r²SCAN gives an O atom (neighbours Ga at 1.82 Å (which has 4 O), Zn at 1.97 Å (4 O), In at 2.11 Å (5 O)) in amorphous 3:1:1 indium-gallium-zinc oxide (pristine, quenched model 7) (remark: not checked against measurements; a learned potential made the glass) an initial-state ΔBE(O 1s) vs. the O mean in the defect-free film of 0.01 eV.
r²SCAN gives an O atom (bonded to 4 Zn; 3.26 Å from the defect) at an O vacancy with one H 2.9 Å away (charge -1; as H on metal; the missing O was bonded to 4 Zn; the metals nearest to the vacant site are Zn at 1.1 Å, Zn at 1.6 Å, Zn at 2.2 Å, Zn at 3.2 Å and Zn at 3.3 Å) in amorphous 1:1:4 indium-gallium-zinc oxide (remark: not checked against measurements; a learned potential made the glass; metals trap two of the electrons, and in HSE06 such forms are almost never as stable as charge +1; includes a lasting rearrangement of the glass; without the cell's charged background, about 0.2 eV higher per unit of positive charge; with the core hole its sign may differ) an initial-state ΔBE(O 1s) vs. the O mean in the defect-free film of 0.26 eV and an initial-state oxygen 1s core-electron binding energy minus that of the same atom without the defect of -0.02 eV.
r²SCAN predicts that Sr on Hf's site next to W on Hf's site in HfZrO4 (Pc) (polar orthorhombic phase, Hf and Zr in alternate (001) planes, charge 0) has a Bader charge of one O atom 3.2 Å from the defect center (higher value of the 2 types at that distance) of -1.25 e, a Bader charge on a single O atom at 3.7 Å from the defect centre of -1.24 e, a Bader charge on a single O atom at 3.8 Å from the defect centre of -1.34 e, a Bader charge on a single O atom at 3.9 Å from the defect centre of -1.31 e, a Bader charge on a single O atom at 4.0 Å from the defect centre of -1.32 e and a Bader charge on a single O atom at 4.2 Å from the defect centre of -1.32 e.
PBEsol on HSE06 geometries gives a defect pair of a substitutional zirconium impurity at the hafnium site and a substitutional lutetium impurity at the hafnium site in monoclinic HfO2 (charge 0, spin 1/2, about C1 symmetry, nucleus: O with 3 Hf at 2.04 to 2.20 Å, 2.69 Å from the atom with the most spin) an isotropic part of the ¹⁷O hyperfine tensor of -6.75 MHz, an electron–nuclear dipolar coupling constant T for ¹⁷O (A∥ = A_iso + 2T) of -12.4 MHz, a nuclear quadrupole coupling constant of ¹⁷O of -1.50 MHz and a spin density integrated over the atom's Voronoi cell of 0.080 electrons.
HSE06 on r2SCAN+rVV10 geometries gives Ti-substituted Pbca Hf0.5Zr0.5O2 (antipolar orthorhombic), Ti/(all cations) = 12.5% (in-plane cell vectors of the polar phase's (111) plane scaled by 0% biaxial strain, own orientation of lowest energy, one special quasi-random Hf14Zr14Ti4O64 cell) (remark: not checked against measurements) an energy above the polar Pca2_1 film of -0.1 meV per formula unit.
r²SCAN predicts that a Ga atom (bonded to 4 O at 1.79 to 1.89 Å) in amorphous Ga-Zn oxide (Ga:Zn = 2:1) (defect-free, quenched sample 6) (remark: such values missed their lab check; a learned potential made the glass; the sign means little, as η is near 1) has a gallium-71 quadrupolar coupling C_Q of 14.5 MHz and an asymmetry ηQ of the quadrupole coupling tensor of 1.
LAK on r2SCAN geometries predicts that an O atom (bonded to 2 Ga and 1 Zn; 2.47 Å from the defect) at interstitial H (charge -1; as a hydroxyl; nearest metals Ga at 2.5 Å, In at 2.7 Å, Ga at 2.9 Å, In at 2.9 Å and Ga at 3.1 Å) in amorphous In-Ga-Zn oxide (In:Ga:Zn = 2:3:1) (remark: such values missed their lab check; a learned potential made the glass; metals trap two of the electrons, and in HSE06 such forms are almost never as stable as charge +1) has a C_Q (e²qQ/h) of ¹⁷O of 4.52 MHz.
r²SCAN predicts that a Si dangling bond backed by O_2Ge in the interface region of SiO2 on the Ge(001) substrate (1.1 Å into the amorphous SiO2 from interface 2, total charge +1, reaction: Si-H → bare Si + H in a nearby bond) (remark: one path at one site in one model; the same calculation in HSE06 missed its lab check) has a final-state energy vs. neutral passivated site plus a hole at EV of Ge of 2.30 eV.
PBEsol ΔSCF on r2SCAN+rVV10 geometries predicts that an O atom (in C6H15O6Si; bonded to 2 O) of the adsorbed product of the step O-Si(OEt)3* + O3 → O-Si(OEt)2(OCHMe-OOOH)* (earlier: Si(OEt)4 binds at O-H and loses OEt as EtOH) on α-cristobalite SiO2(101) surface with 4.9 single silanol groups per nm² (coverage = 0.61/nm2) (remark: not checked against measurements; the product may have lower forms; less sure, as electrons probably drifted into a level that the hole pulls down) has a core-level shift of O 1s with respect to the O bonded to 2 O in gaseous O3 of -6.27 eV.
GGA-PBEsol gives diffusion of the interstitial O along the Σ7 (321)[-111] symmetric tilt grain boundary in CsCl-type NiAl (remark: not checked against measurements; some host atoms leave their sites in the lowest form) a migration activation energy Ea,m parallel to [-111] of 0.39 eV, a migration activation energy Ea,m parallel to [1-45] of 1.37 eV, a lowest-direction migration energy relative to bulk of 0.24 eV and a migration barrier in the easiest direction minus the bulk's, plus the segregation energy of -1.09 eV.
r2SCAN+rVV10 predicts that polar o-Hf0.25Zr0.75O2 with 3.12% of the cations replaced by Ti (zero stress, single Zr24Hf7TiO64 SQS, homogeneous polarization switching via Pbcm, O ions crossing the cation planes) has an average relative displacement of anions and cations on polarization reversal of 0.699 angstrom and an effective charge of an anion over its travel of -2.03 e.
r²SCAN predicts that an O atom (neighbours Zn at 1.96 Å (which has 4 O), Zn at 2.01 Å (4 O), Zn at 2.09 Å (3 O), In at 2.11 Å (5 O); 2.73 Å from the defect) at an O vacancy holding one H (charge -1; as H on metal; the missing O was bonded to 2 In and 2 Zn; nearest metals Zn at 1.8 Å, In at 1.8 Å, Zn at 2.3 Å, In at 2.3 Å and Zn at 3.3 Å) in amorphous indium zinc oxide with an atomic In:Zn ratio of 2:1 (remark: such values missed their lab check; a learned potential made the glass; the structure isn't a minimum in HSE06; it may ionize in a larger cell; metals trap two of the electrons, and in HSE06 such forms are almost never as stable as charge +1) has a C_Q (e²qQ/h) of ¹⁷O of 1.29 MHz and an asymmetry ηQ of the quadrupole coupling tensor of 0.34.